| Compound | Case | Functional | Remark | ΔHf of the defect, charge state +3 [eV] | ΔHf of the defect, charge state +2 [eV] | ΔHf of the defect, charge state +1 [eV] | ΔHf of the defect, charge state 0 [eV] |
|---|---|---|---|---|---|---|---|
| a-O0.6Al0.4 | Fe interstitial, mean over sites, Fermi level at the valence band's top, against bcc Fe | r²SCAN | the same calculation in HSE06 failed its lab check; a learned potential made the glass | -2.82 | -2.31 | 0.29 | 4.12 |